First-principles data

1. P21/m ZrSe3(101) on C2221 BaNb2O6(021): r²SCAN+rVV10 with HSE06 band edges valence-band offset (ZrSe3 minus BaNb2O6) 3.30 eV, conduction-band offset (ZrSe3 minus BaNb2O6) -0.0972 eV
2. MnF2(100) (P42/mnm) covered by AlGaN2(110) (Pmc21) [wurtzite (10-10)], lattice match 2: r²SCAN+rVV10 with HSE06 band edges valence-band offset (AlGaN2 minus MnF2) -0.339 eV, conduction-band offset (AlGaN2 minus MnF2) -0.768 eV
3. AgScO2(01-12) (R-3m) covered by BaF2(111) (Fm-3m), lattice match 2: r²SCAN+rVV10 with HSE06 band edges valence-band offset (BaF2 minus AgScO2) -3.63 eV, conduction-band offset (BaF2 minus AgScO2) 1.68 eV
4. AlAsO4(0001) (P3121) covered by CaF2(111) (Fm-3m): r²SCAN+rVV10 with HSE06 band edges valence-band offset (CaF2 minus AlAsO4) -0.860 eV, conduction-band offset (CaF2 minus AlAsO4) 2.40 eV
5. Ag3PS4(100) (Pmn21) covered by NaF(100) (Fm-3m): r²SCAN+rVV10 with HSE06 band edges valence-band offset (NaF minus Ag3PS4) -3.37 eV, conduction-band offset (NaF minus Ag3PS4) 3.17 eV
6. Si2N2O(110) (Cmc21) covered by Ga2O3(01-12) (R-3c): r²SCAN+rVV10 with HSE06 band edges valence-band offset (Ga2O3 minus Si2N2O) -1.05 eV, conduction-band offset (Ga2O3 minus Si2N2O) -3.07 eV
7. Fd-3m MgAl2O4(110) on Pnma CaZrO3(001): r²SCAN+rVV10 with HSE06 band edges valence-band offset (MgAl2O4 minus CaZrO3) -0.447 eV, conduction-band offset (MgAl2O4 minus CaZrO3) 1.19 eV
8. Al2O3(0001) (R-3c) covered by Sr3V2O8(0001) (R-3m): r²SCAN+rVV10 with HSE06 band edges valence-band offset (Sr3V2O8 minus Al2O3) 0.503 eV, conduction-band offset (Sr3V2O8 minus Al2O3) -2.46 eV
9. Ge(100) (Fd-3m) covered by CaS(100) (Fm-3m), lattice match 2: r²SCAN+rVV10 with HSE06 band edges valence-band offset (CaS minus Ge) -2.31 eV, conduction-band offset (CaS minus Ge) 0.411 eV
10. SrBr2(001) (P4/n) covered by Cu2WS4(001) (I-42m): r²SCAN+rVV10 with HSE06 band edges valence-band offset (Cu2WS4 minus SrBr2) 0.622 eV, conduction-band offset (Cu2WS4 minus SrBr2) -2.59 eV
11. AgScO2(01-12) (R-3m) covered by LiCl(100) (Fm-3m): r²SCAN+rVV10 with HSE06 band edges valence-band offset (LiCl minus AgScO2) -1.74 eV, conduction-band offset (LiCl minus AgScO2) 2.64 eV
12. Ga2O3(01-12) (R-3c) covered by BiVO4(010) (C2/c): r²SCAN+rVV10 with HSE06 band edges valence-band offset (BiVO4 minus Ga2O3) 0.738 eV, conduction-band offset (BiVO4 minus Ga2O3) -0.758 eV
13. Ia-3 In2O3(100) on Pnna GeAsSe(001): r²SCAN+rVV10 with HSE06 band edges valence-band offset (In2O3 minus GeAsSe) -1.71 eV, conduction-band offset (In2O3 minus GeAsSe) -1.38 eV
14. K2Se(110) (Fm-3m) covered by GaP(110) (F-43m): r²SCAN+rVV10 with HSE06 band edges valence-band offset (GaP minus K2Se) 1.33 eV, conduction-band offset (GaP minus K2Se) 0.586 eV
15. Bi2SiO5(100) (Cmc21) covered by SnO(001) (P4/nmm): r²SCAN+rVV10 with HSE06 band edges valence-band offset (SnO minus Bi2SiO5) 2.91 eV, conduction-band offset (SnO minus Bi2SiO5) -0.587 eV
16. MgSb2O6(001) (P42/mnm) covered by ZnF2(110) (P42/mnm), lattice match 3: r²SCAN+rVV10 with HSE06 band edges valence-band offset (ZnF2 minus MgSb2O6) -0.781 eV, conduction-band offset (ZnF2 minus MgSb2O6) 2.10 eV